Within TM, Co2Ag3Cu2 [#12] is found to have a computed band gap Eg of 0.0 eV.

HfCr2N [Amm2] was studied in DFT-PBEsol, where its net magnetization equals 0.1 μ_B/atom.

Within rVV10, TiPt2S2Se4 [P3m1] is found to have an E_form of -0.7 eV/atom.

Experimentally, unstrained Nb2O5 (amorphous) has a band gap of 3.4 eV. Nb2O5 [C2/m] (+1.12% shear strain between [100] and [010]) was studied in DFT-HSE06, where its computed band gap Eg equals 4.1 eV.